DFT results

Crystal, Space group, System, Functional, Remark, Result
cubic boron arsenide, -, -, PBEsol (partly with r2SCAN force constants) + Boltzmann transport (3- and 4-phonon scattering), only informally compared with measurements, κ_ph at 300 K for monoisotopic material 1450 W/(m K)
beta-silicon nitride, -, "Mn incorporated on the Si sublattice, charge -2, 5 unpaired electrons, no free-carrier scattering, averaged over directions", PBEsol (partly with r2SCAN force constants) + T-matrix and Boltzmann transport, "the same calculation in r2SCAN missed its lab check on dopants that give free carriers; the defect's scattering is probably a little low; leaves out scattering by the defect's spin or reorientation; may not be converged in the phonon mesh; rough, as it's largely extrapolated to long waves; this method makes the pure crystal's conductivity far too high", "k_L (300 K, defect conc. 1e21 cm⁻³) 23.2 W/(m K)"
cubic diamond (carbon), -, "substitutional K, charge +1, 2 unpaired electrons, no free-carrier scattering, 1e20 defects/cm³", HSE06 (partly with r2SCAN force constants) + T-matrix and Boltzmann transport, "the same calculation in r2SCAN missed its lab check on dopants that give free carriers; leaves out scattering by the defect's spin or reorientation; from a small supercell, whose images affect the defect strongly; rough, as it relaxed to another structure than r2SCAN's; that move may be an artifact of one k-point", LTC at 300 K with a 20 nm boundary MFP 62.1 W/(m K); LTC at 300 K with a 100 nm boundary MFP 164 W/(m K); LTC at 300 K with a 1000 nm boundary MFP 311 W/(m K)
zinc blende Ge0.5Si0.5, "F-43m, cubic", "Hf incorporated on the Si sublattice, ordered model, neutral", PBEsol (partly with r2SCAN force constants) + T-matrix and Boltzmann transport, "the same calculation in r2SCAN missed its lab check; rough, as it's largely extrapolated to long waves; from a small supercell, whose images affect the defect strongly; the real, disordered material conducts heat much less well", "k_L (300 K, defect conc. 1e21 cm⁻³) 9.31 W/(m K)"
4H-silicon carbide, "P6_3mc, hexagonal", "Li incorporated on the Si sublattice, 4H polytype, quasi-cubic (k) Si site, neutral, 3 unpaired electrons, 1e20 defects/cm³, averaged over directions", HSE06 (partly with r2SCAN force constants) + T-matrix and Boltzmann transport, "the same calculation in r2SCAN missed its lab check; leaves out scattering by the defect's spin or reorientation; the change in the bonds probably reaches beyond the atoms calculated; from a small supercell, whose images affect the defect strongly", lattice thermal conductivity at 300 K with defect scattering from the mass difference only 391 W/(m K); lattice thermal conductivity at 300 K with defect scattering from force-constant changes only 175 W/(m K)
indium gallium zinc oxide, "R3m, rhombohedral", "Ca incorporated on the Zn sublattice, ordered model, neutral, averaged over directions", PBEsol (partly with r2SCAN force constants) + T-matrix and Boltzmann transport, "the same calculation in r2SCAN missed its lab check; the real, disordered material conducts heat much less well", "lattice contribution to the thermal conductivity at 300 K with 1 × 10¹⁷ defects per cm³ 23.2 W/(m K); phonon heat conductivity for 1 × 10¹⁸ defects per cubic centimetre at 300 K 23.2 W/(m K); κ_L at 300 K with 1 × 10¹⁹ defects/cm³ 23.0 W/(m K); 300 K lattice thermal conductivity at a defect density of 1E20 cm-3 21.1 W/(m K); k_L (300 K, defect conc. 1e21 cm⁻³) 14.1 W/(m K)"
wurtzite aluminum nitride, "P6_3mc, hexagonal", "S incorporated on the N sublattice, charge +1, no free-carrier scattering, 1e20 defects/cm³, averaged over directions", HSE06 (partly with r2SCAN force constants) + T-matrix and Boltzmann transport, the same calculation in r2SCAN missed its lab check on dopants that give free carriers; the defect's scattering is probably a little low, lattice thermal conductivity at 300 K with defect scattering from force-constant changes only 222 W/(m K)
BN, F-43m, "P on B's site, charge +1, 1 unpaired electron, no free-carrier scattering", HSE06 (partly with r2SCAN force constants) + T-matrix and Boltzmann transport, the same calculation in r2SCAN missed its lab check on dopants that give free carriers; the defect's scattering is probably a little low; leaves out scattering by the defect's spin or reorientation, "lattice contribution to the thermal conductivity at 300 K with 1 × 10¹⁷ defects per cm³ 903 W/(m K); phonon heat conductivity for 1 × 10¹⁸ defects per cubic centimetre at 300 K 890 W/(m K); κ_L at 300 K with 1 × 10¹⁹ defects/cm³ 792 W/(m K); 300 K lattice thermal conductivity at a defect density of 1E20 cm-3 499 W/(m K); k_L (300 K, defect conc. 1e21 cm⁻³) 219 W/(m K)"
α-aluminum oxide, "R-3c, rhombohedral", "As incorporated on the Al sublattice, charge +2, no free-carrier scattering, 1e20 defects/cm³, averaged over directions", PBEsol (partly with r2SCAN force constants) + T-matrix and Boltzmann transport, the same calculation in r2SCAN missed its lab check on dopants that give free carriers; the defect's scattering is probably a little low, lattice thermal conductivity at 300 K with defect scattering from force-constant changes only 33.9 W/(m K)
β-gallium(III) oxide, "C2/m, monoclinic", "Sb incorporated on the Ga sublattice, octahedral Ga site, charge +2, no free-carrier scattering, averaged over directions", HSE06 (partly with r2SCAN force constants) + T-matrix and Boltzmann transport, the same calculation in r2SCAN missed its lab check on dopants that give free carriers; the defect's scattering is probably a little low, "lattice contribution to the thermal conductivity at 300 K with 1 × 10¹⁷ defects per cm³ 16.2 W/(m K); phonon heat conductivity for 1 × 10¹⁸ defects per cubic centimetre at 300 K 16.2 W/(m K); κ_L at 300 K with 1 × 10¹⁹ defects/cm³ 16.1 W/(m K); 300 K lattice thermal conductivity at a defect density of 1E20 cm-3 14.9 W/(m K); k_L (300 K, defect conc. 1e21 cm⁻³) 10.2 W/(m K)"